[HSE06 on r²SCAN geometries] amorphous In-Ga-Zn oxide (In:Ga:Zn = 2:2:1), O atom (bonded to 2 In and 1 Ga; 3.16 Å from the defect) at interstitial H (charge -1; as a hydroxyl; nearest metals Ga at 2.5 Å, In at 2.7 Å, Ga at 3.2 Å, In at 3.2 Å and Ga at 3.5 Å) (remark: such values missed their lab check; a learned potential made the glass; it may ionize in a larger cell; metals trap two of the electrons, and in HSE06 such forms are almost never as stable as charge +1; includes a lasting rearrangement of the glass): ¹⁷O quadrupole coupling C_Q (eQV_zz/h) = 5.30 MHz
[LAK on r²SCAN geometries] amorphous InGaZnO4 of low density (5.53 g/cm³), O atom (bonded to 1 In and 2 Ga; 3.21 Å from the defect) at interstitial H (charge -1; as H on metal; nearest metals In at 1.7 Å, Ga at 2.9 Å, In at 2.9 Å, Ga at 3.4 Å and Ga at 3.5 Å) (remark: such values missed their lab check; a learned potential made the glass; usually not the lowest form at this charge; includes a lasting rearrangement of the glass): ¹⁷O quadrupole coupling C_Q (eQV_zz/h) = 3.44 MHz
[r²SCAN] amorphous In-Ga-Zn oxide (In:Ga:Zn = 2:1:1), O atom (bonded to 3 In; 3.87 Å from the defect) at interstitial H (charge -1; as H on metal; nearest metals Ga at 1.6 Å, Zn at 2.4 Å, In at 2.7 Å, In at 3.3 Å and In at 3.3 Å) (remark: such values missed their lab check; a learned potential made the glass; usually not the lowest form at this charge): ¹⁷O quadrupole coupling C_Q (eQV_zz/h) = 5.70 MHz, EFG asymmetry parameter η = 0.10
[r²SCAN with semicore states] amorphous InGaZnO_x (In/Ga/Zn molar ratio 1/1/2), O atom (bonded to 1 In, 1 Ga and 2 Zn at 1.89 to 2.12 Å), defect-free, quenched sample 6 (remark: such values missed their lab check; a learned potential made the glass; the sign means little, as η is near 1): ¹⁷O quadrupole coupling C_Q (eQV_zz/h) = 2.71 MHz
[r²SCAN with semicore states] amorphous InGaZnO_x (In/Ga/Zn molar ratio 10/1/1), O atom (bonded to 3 In at 2.09 to 2.21 Å), defect-free, quenched sample 1 (remark: such values missed their lab check; a learned potential made the glass): ¹⁷O quadrupole coupling C_Q (eQV_zz/h) = 4.20 MHz
[LAK on r²SCAN geometries] amorphous InGaZnO_x (In/Ga/Zn molar ratio 3/1/2), O atom (bonded to 1 In and 4 Zn; to 1 In and 3 Zn without the defect; 3.11 Å from the defect) at interstitial H (charge -1; as a hydroxyl; nearest metals Zn at 2.2 Å, In at 2.5 Å, In at 2.7 Å, Ga at 3.3 Å and Ga at 3.3 Å) (remark: such values missed their lab check; a learned potential made the glass; the structure isn't a minimum in HSE06; it may ionize in a larger cell; metals trap two of the electrons, and in HSE06 such forms are almost never as stable as charge +1; includes a lasting rearrangement of the glass): ¹⁷O quadrupole coupling C_Q (eQV_zz/h) = 0.75 MHz
[LAK on r²SCAN geometries] amorphous InGaZnO_x (In/Ga/Zn molar ratio 1/2/1), O atom (bonded to 1 In and 3 Ga; 3.27 Å from the defect) at an O vacancy (charge +2; the missing O was bonded to 1 In and 2 Ga; nearest metals In at 1.8 Å, Ga at 1.9 Å, Ga at 2.2 Å, Ga at 3.5 Å and Zn at 3.7 Å) (remark: such values missed their lab check; a learned potential made the glass; includes a lasting rearrangement of the glass; the sign means little, as η is near 1): ¹⁷O quadrupole coupling C_Q (eQV_zz/h) = -2.61 MHz
[r²SCAN] amorphous In-Ga oxide (In:Ga = 3:1), O atom (bonded to 2 In and 2 Ga; to 1 In and 2 Ga without the defect; 2.84 Å from the defect) at an O vacancy (charge 0; the missing O was bonded to 3 In and 1 Ga; nearest metals Ga at 1.5 Å, In at 1.8 Å, In at 2.4 Å, In at 3.3 Å and Ga at 3.3 Å) (remark: such values missed their lab check; a learned potential made the glass): ¹⁷O quadrupole coupling C_Q (eQV_zz/h) = 3.58 MHz, EFG asymmetry parameter η = 0.30